Compound	Space group	Case	Theory	Remark	Result
Mo5Ge3	I4/mcm	-1.5% uniaxial strain along [001]	HSE06	-	mean density of states in a window of roughly ±0.4 eV centred on EF 0.483 states/eV per atom
Sr2TiRuO6	P4/mmm	P4/mmm order with 67% unlike pairs	HSE06	-	mean density of states in a window of roughly ±0.4 eV centred on EF 0.286 states/eV per atom
Ni12AlBi3	P4/mmm, tetragonal	-	vdW-DF-C09	-	mean density of states in a window of roughly ±0.4 eV centred on EF 0.782 states/eV per atom
PdSn3	Cmce	-1% biaxial strain in the (001) plane	r²SCAN	-	mean density of states in a window of roughly ±0.4 eV centred on EF 0.348 states/eV per atom; strain energy per atom 1.836 meV/atom; average of the two in-plane principal stresses (tension taken as positive) -1.261 GPa
HfSnSe4	P-1, triclinic	-	rVV10	-	mean density of states in a window of roughly ±0.4 eV centred on EF 0.395 states/eV per atom
TiMo3S6Te2	P3m1, trigonal	-	LDA (VWN)	-	mean density of states in a window of roughly ±0.4 eV centred on EF 0.227 states/eV per atom
In6PSb5	Pmmm, orthorhombic	-	LDA	-	mean density of states in a window of roughly ±0.4 eV centred on EF 0.534 states/eV per atom
ordered Hf2NiAs0.75P0.25	Cm, monoclinic	+1.5% isotropic strain within the (001) plane	rev-vdW-DF2	-	mean density of states in a window of roughly ±0.4 eV centred on EF 0.680 states/eV per atom
CuWS4	P2/c	-	GGA-PBEsol	-	mean density of states in a window of roughly ±0.4 eV centred on EF 0.517 states/eV per atom
PtNb2S6	P-1, triclinic	C2/m ordering	optB88-vdW	-	mean density of states in a window of roughly ±0.4 eV centred on EF 0.452 states/eV per atom
Co2Ru4Ni6Cu3	C2/m, monoclinic	-1.5% uniaxial strain parallel to [010]	HSE12	-	mean density of states in a window of roughly ±0.4 eV centred on EF 0.350 states/eV per atom; spin polarization near EF 2.69 %; maximum local spin moment 2.416 Bohr magnetons
PuO	R-3m	+2.4% uniaxial strain along [1-100]	TM	doubtful	mean density of states in a window of roughly ±0.4 eV centred on EF 1.136 states/eV per atom
Mo17O47	P2/m	-	MS-B86bl	-	mean density of states in a window of roughly ±0.4 eV centred on EF 0.209 states/eV per atom
Ta5Si2C7	R3m, rhombohedral	in the Ge5Si2C7 lattice	r2SCAN+rVV10	-	mean density of states in a window of roughly ±0.4 eV centred on EF 0.632 states/eV per atom
Mo3PtS7Te	Pm, monoclinic	+1.2% uniaxial strain parallel to [100]	r2SCAN+D3(BJ)	-	mean density of states in a window of roughly ±0.4 eV centred on EF 0.144 states/eV per atom; strain energy per atom 1.291 meV/atom; uniaxial stress (tension positive) 1.801 GPa
MnIr3O8	R-3m	-	LDA (VWN)	-	mean density of states in a window of roughly ±0.4 eV centred on EF 0.702 states/eV per atom; spin polarization near EF 0.64 %; maximum local spin moment 2.676 Bohr magnetons
Ta2MoSi2C5	P3m1	-	GGA-PBEsol	-	mean density of states in a window of roughly ±0.4 eV centred on EF 0.409 states/eV per atom
La2CuP2O	C2/m, monoclinic	-1% isotropic strain within the (001) plane	SOGGA	-	mean density of states in a window of roughly ±0.4 eV centred on EF 0.164 states/eV per atom
Sb3Ga3N5As	P3m1	on the lattice of In3Ga3N5As	r²SCAN	-	mean density of states in a window of roughly ±0.4 eV centred on EF 0.280 states/eV per atom
AuSbAs	P213, cubic	-	r²SCAN	-	mean density of states in a window of roughly ±0.4 eV centred on EF 0.387 states/eV per atom
Ge3Si2C	P3m1	+3% uniaxial strain along [0001], other dimensions held	HSE06	-	mean density of states in a window of roughly ±0.4 eV centred on EF 0.070 states/eV per atom
TcPdO4	P21/c, monoclinic	+3% isotropic strain within the (001) plane	r²SCAN	-	mean density of states in a window of roughly ±0.4 eV centred on EF 0.532 states/eV per atom; average of the two in-plane principal stresses (tension taken as positive) 6.412 GPa
ordered Hf0.5Ti0.5Te2	Imma, orthorhombic	-	LDA	-	mean density of states in a window of roughly ±0.4 eV centred on EF 0.431 states/eV per atom
La2Lu2SiGeO	I4mm, tetragonal	-	GGA-PBEsol	-	mean density of states in a window of roughly ±0.4 eV centred on EF 0.725 states/eV per atom
Nb11W	Immm, orthorhombic	+1.5% uniaxial strain parallel to [010]	r²SCAN	-	mean density of states in a window of roughly ±0.4 eV centred on EF 1.277 states/eV per atom; strain energy per atom 0.581 meV/atom; uniaxial stress (tension positive) 0.643 GPa
TaNb2MoCo8	P3m1	at 5 GPa	GGA-PBEsol	-	mean density of states in a window of roughly ±0.4 eV centred on EF 1.471 states/eV per atom; spin polarization near EF -3.15 %; maximum local spin moment 0.283 Bohr magnetons
Lu6Se5	C2/m, monoclinic	-	r²SCAN	-	mean density of states in a window of roughly ±0.4 eV centred on EF 0.524 states/eV per atom
LiCu2F4	Fd-3m, cubic	in the LiAg2F4 lattice	WC	-	mean density of states in a window of roughly ±0.4 eV centred on EF 0.787 states/eV per atom; spin polarization near EF -88.56 %; maximum local spin moment 0.426 Bohr magnetons
ordered Hf0.25Zr0.25Ti0.5NbGe	Amm2, orthorhombic	-1% uniaxial strain parallel to [100]	vdW-DF2	-	mean density of states in a window of roughly ±0.4 eV centred on EF 0.565 states/eV per atom
NiAg2Cu2Ir2	P1, triclinic	P1 ordering, 68% unlike pairs	r²SCAN	-	mean density of states in a window of roughly ±0.4 eV centred on EF 1.010 states/eV per atom; ΔE relative to the Cm ordered structure (82% unlike pairs) -26.87 meV/atom
V2Ti3Si4	P21/c	+1.5% biaxial strain in the (001) plane	v2-sregTM	-	mean density of states in a window of roughly ±0.4 eV centred on EF 0.548 states/eV per atom
ordered NbW0.5Mo0.5Se4	Pmm2, orthorhombic	-	r2SCAN+D3(BJ)	-	mean density of states in a window of roughly ±0.4 eV centred on EF 0.379 states/eV per atom